Computed values

Crystal  Space group  Case  Method  V/N [Å3/atom]
Sn6GeSi9  R3m  -0.5% uniaxial strain along [11-20]  PBE  26.0